Simulation summary

With r²SCAN+rVV10, we obtain for hexagonal ScLiS2 [P63mc] a density of 2.49 g/cm³, an energy above competing phases of 44 meV/atom and a cohesive energy of 4.99 eV/atom.
With r²SCAN+rVV10, we obtain for hexagonal As2S3 (arsenious sulfide) [P63] a density of 3.17 g/cm³, an energy above competing phases of 23 meV/atom and a cohesive energy of 3.22 eV/atom. As measured, As2S3 (orpiment, P21/c) has a density of 3.49 g/cm³ (specific gravity). As measured, As2S3 (phase not stated) has a cohesive energy of 3.32 eV per atom (heats of formation).
With r²SCAN, we obtain for tetragonal Ga30Au4PtY4Pr [P4/m] a density of 7.78 g/cm³, an energy above competing phases of 37 meV/atom and a states at Fermi level of 0.25 per eV per atom.
Calculations on orthorhombic Ag2BaTe2 [Pnma] with r²SCAN+rVV10 yield a density of 6.81 g/cm³, an energy above competing phases of -23 meV/atom and a cohesive energy of 3.63 eV/atom.
With r²SCAN, we obtain for tetragonal Ga4Fe8MnTi3 [P4mm] a density of 7.41 g/cm³, an energy above competing phases of 107 meV/atom, a cohesive energy of 4.27 eV/atom and a states at Fermi level of 0.53 per eV per atom.
With r²SCAN+D4, we obtain for rhombohedral Pt3AsTe [R-3m] a density of 13.43 g/cm³, an energy above competing phases of 59 meV/atom and a states at Fermi level of 0.32 per eV per atom.
Calculations on orthorhombic AlYCs2O4 [Pca21] with r²SCAN yield a density of 4.60 g/cm³, an energy above competing phases of 53 meV/atom and a cohesive energy of 5.33 eV/atom.
Calculations on trigonal Ba3Ge4Si2 [P31m] with r²SCAN yield a density of 5.15 g/cm³, an energy above competing phases of 41 meV/atom, a cohesive energy of 3.97 eV/atom and a states at Fermi level of 0.14 per eV per atom.
With r²SCAN+rVV10, we obtain for monoclinic SrBaPH [P21/c] a density of 3.96 g/cm³, an energy above competing phases of 20 meV/atom and a cohesive energy of 3.57 eV/atom.
Calculations on orthorhombic NbCaO2F [Ama2] with r²SCAN yield a density of 4.72 g/cm³, an energy above competing phases of 89 meV/atom and a cohesive energy of 6.25 eV/atom.
Calculations on cubic Sn3GaSb4 [Pm-3m] with r²SCAN yield a density of 6.83 g/cm³, an energy above competing phases of 129 meV/atom, a cohesive energy of 2.79 eV/atom and a states at Fermi level of 0.48 per eV per atom.
Calculations on GaAlSb2 [I-42d] with r²SCAN yield a density of 4.84 g/cm³, an energy above competing phases of 3 meV/atom and a cohesive energy of 3.13 eV/atom.